First-principles data

At the r2SCAN with HSE06 band edges level, the a-HfO2–InTi interface (remark: a learned potential made the glass; doubtful) shows a hole barrier of 4.15 eV.

According to r2SCAN with hybrid band edges, a-AlLaO3 on top of 4H-SiC (remark: a learned potential made the glass) has a hole barrier of 2.22 eV.

According to r2SCAN with HSE06 band edges, the a-Al2O3–Ta3Tl interface (remark: a learned potential made the glass; doubtful) has a hole barrier of 4.39 eV.

According to r2SCAN with hybrid band edges, a-Al0.6La0.4O1.5 on top of GaN (remark: a learned potential made the glass) has a hole barrier of 0.948 eV.

At the r2SCAN with HSE06 band edges level, the a-Al2O3–Tl3Hf interface (remark: a learned potential made the glass; doubtful) shows a hole barrier of 4.31 eV.

At the r2SCAN with HSE06 band edges level, the a-SiO2–Mn3Au interface (remark: a learned potential made the glass; doubtful) shows a hole barrier of 4.79 eV.

According to r2SCAN with HSE06 band edges, the a-Al2O3–HfPd interface (remark: a learned potential made the glass; doubtful) has a hole barrier of 4.56 eV.

At the r2SCAN+rVV10 with HSE06 band edges level, ML Bi2Te3 in contact with TaN(100) (remark: this method failed a lab check: a barrier's change between two contacts, against spectra) shows a hole barrier of 1.64 eV.

At the r2SCAN+rVV10 with HSE06 band edges level, monolayer PbI2 on graphite (remark: this method failed a lab check: a barrier's change between two contacts, against spectra) shows a hole barrier of 2.37 eV.

According to r2SCAN with HSE06 band edges, the a-HfO2–Zr3Tc interface (remark: a learned potential made the glass; doubtful) has a hole barrier of 4.36 eV.

According to r2SCAN with HSE06 band edges, the a-Al2O3–Sr3Pt interface (remark: a learned potential made the glass; doubtful) has a hole barrier of 5.22 eV.

At the r2SCAN+rVV10 with HSE06 band edges level, P63/mmc Tl(10-10) on I4mm Pb2ZrTiO6(110) [perovskite (100)] (remark: this method failed a lab check: a barrier's change between two metals on one substrate) shows a hole barrier of 2.60 eV.

At the r2SCAN with HSE06 band edges level, the a-SiO2–Au3Mg interface (remark: a learned potential made the glass; doubtful) shows a hole barrier of 5.26 eV.

According to r2SCAN with hybrid band edges, a-Al0.7Dy0.3O1.5 on top of GaN (remark: a learned potential made the glass; 4f levels left out) has a hole barrier of 1.41 eV.

At the r2SCAN with HSE06 band edges level, the a-ZrO2–Rh interface (remark: a learned potential made the glass; doubtful) shows a hole barrier of 3.15 eV.

According to r2SCAN with HSE06 band edges, the a-HfO2–Ta3Hf interface (remark: a learned potential made the glass; doubtful) has a hole barrier of 4.30 eV.

According to r2SCAN+rVV10 with HSE06 band edges, PbTe(110) (Fm-3m) covered by PrHg(110) (Pm-3m) (remark: this method failed a lab check: a barrier's change between two metals on one substrate; 4f levels left out) has a hole barrier of 0.758 eV.

According to r2SCAN with HSE06 band edges, the a-ZrO2–Sc interface (remark: a learned potential made the glass; doubtful) has a hole barrier of 4.27 eV.

According to r2SCAN with HSE06 band edges, the a-SiO2–PtTi interface (remark: a learned potential made the glass; doubtful) has a hole barrier of 5.22 eV.

According to r2SCAN with HSE06 band edges, the a-ZrO2–OsTi interface (remark: a learned potential made the glass; doubtful) has a hole barrier of 3.99 eV.

At the r2SCAN with HSE06 band edges level, Zn3Sn on amorphous HfSiO4 (remark: a learned potential made the glass; doubtful) shows a hole barrier of 4.46 eV.

At the r2SCAN with HSE06 band edges level, the a-HfO2–Re3Lu interface (remark: a learned potential made the glass; doubtful) shows a hole barrier of 4.38 eV.

At the r2SCAN with hybrid band edges level, a-Be0.8Zr0.2O1.2 on top of GaN (remark: a learned potential made the glass) shows a hole barrier of 1.52 eV.

According to r2SCAN with HSE06 band edges, the a-HfSiO4–Ga3Cr interface (remark: a learned potential made the glass; doubtful) has a hole barrier of 4.59 eV.

At the r2SCAN with hybrid band edges level, amorphous Ta0.7Hf0.3O2.35 on 4H-SiC (remark: a learned potential made the glass) shows a hole barrier of 2.10 eV.

At the r2SCAN with hybrid band edges level, amorphous Hf0.6B0.4O1.8 on 4H-SiC (remark: a learned potential made the glass) shows a hole barrier of 2.54 eV.

At the r2SCAN+rVV10 with HSE06 band edges level, CsPbBr3(100) (Pm-3m) covered by MnPt(001) (P4/mmm) (remark: this method failed a lab check: a barrier's change between two metals on one substrate) shows a hole barrier of 0.0947 eV.

At the r2SCAN with HSE06 band edges level, Hf3Sc on amorphous ZrO2 (remark: a learned potential made the glass; doubtful) shows a hole barrier of 4.27 eV.

According to r2SCAN with hybrid band edges, amorphous Zr0.8Ga0.2O1.63N0.18 on 4H-SiC (remark: a learned potential made the glass) has a hole barrier of 1.27 eV.

At the r2SCAN with HSE06 band edges level, the a-ZrO2–La3Ir interface (remark: a learned potential made the glass; doubtful) shows a hole barrier of 4.33 eV.

At the r2SCAN with HSE06 band edges level, the a-ZrO2–PbTc interface (remark: a learned potential made the glass; doubtful) shows a hole barrier of 3.84 eV.

According to r2SCAN with HSE06 band edges, the a-HfO2–Be3Pt interface (remark: a learned potential made the glass; doubtful) has a hole barrier of 4.18 eV.